Computed values

* underdense amorphous InGaZnO4 of density 4.75 g/cm³, O atom (bonded to 1 In, 1 Ga and 1 Zn; 3.02 Å from the defect) at an O vacancy (charge +2; the missing O was bonded to 1 In and 2 Ga; nearest metals In at 2.5 Å, Ga at 2.6 Å, Ga at 2.8 Å, Zn at 3.3 Å and Zn at 3.3 Å): DFT-r2SCAN (remark: such values missed their lab check; a learned potential made the glass) ¹⁷O QCC (C_Q) 4.85 MHz, asymmetry parameter of the nuclear quadrupole interaction 0.51